DFT results

O4 Ta1 V1 (I41md), neutral missing O atom, O-rich by r2SCAN → ΔEf 5.99 eV
O30 Ti7 W6 (P3), neutral missing O atom, O-rich by r2SCAN → ΔEf 4.72 eV
Gd1 Li1 O2 (Pnma), neutral missing Li atom, Li-rich by r2SCAN → ΔEf 4.37 eV
La3 Ru1 Sr1 (Pm-3m), neutral missing La atom, La-rich by r2SCAN → ΔEf 1.61 eV
Sr2Pt7ZnP3 (I-4m2), neutral Zn vacancy, Zn-rich by r2SCAN → ΔEf 2.14 eV
Fe1 N1 Na1 (P63mc), neutral missing N atom, N-rich by r2SCAN → ΔEf 2.29 eV
C2 N3 Ti8 (C2/m), neutral missing N atom, N-rich by r2SCAN → ΔEf 4.53 eV
Li1 N3 Ti2 (Immm), neutral missing N atom, N-rich by r2SCAN → ΔEf 1.94 eV
ZnIn2SnO6 (R3), neutral Zn vacancy, Zn-rich by r2SCAN → ΔEf 6.97 eV
Ba1 Cu1 La1 Se3 (Pnma), neutral missing Se atom, Se-rich by r²SCAN+rVV10 → ΔEf 4.18 eV
Ti6O7 (C2/m), neutral O vacancy, O-rich by r2SCAN → ΔEf 5.81 eV
Ba3Bi2Se6 (C2/m), neutral Se vacancy, Se-rich by r²SCAN+rVV10 → ΔEf 2.43 eV
Bi4 Mg1 Te7 (P-3m1), neutral missing Te atom, Te-rich by r²SCAN+rVV10 → ΔEf 1.79 eV
Cu3VTe3Se (R3m), neutral Cu vacancy, Cu-rich by r2SCAN → ΔEf 0.74 eV
Al2 N1 Zr3 (P4132), neutral missing Al atom, Al-rich by r2SCAN → ΔEf 3.14 eV
Al1 N1 O2 Zn2 (Cmc21), neutral missing Zn atom, Zn-rich by r2SCAN → ΔEf 5.37 eV
YBi3S6 (P21/m), neutral Bi vacancy, Bi-rich by r²SCAN+rVV10 → ΔEf 2.75 eV
Ag2 Hg1 Se2 Sn1 Te2 (C2), neutral missing Ag atom, Ag-rich by r²SCAN+rVV10 → ΔEf 0.29 eV
Bi2 S5 Te1 (Cmcm), neutral missing S atom, S-rich by r²SCAN+rVV10 → ΔEf 0.45 eV
MgHf5N5 (C2/m), neutral N vacancy, N-rich by r2SCAN → ΔEf 4.18 eV
Fe2Co3Si (P-3m1), neutral Co vacancy, Co-rich by r2SCAN → ΔEf 1.24 eV
alpha-zinc pyrovanadate, neutral missing O atom, O-rich by r2SCAN → ΔEf 4.06 eV
B1 Gd5 O13 Si2 (Pm), neutral missing O atom, O-rich by r2SCAN → ΔEf 6.61 eV
Tl3GeTe3 (P-1), neutral Te vacancy, Te-rich by r²SCAN+rVV10 → ΔEf 1.07 eV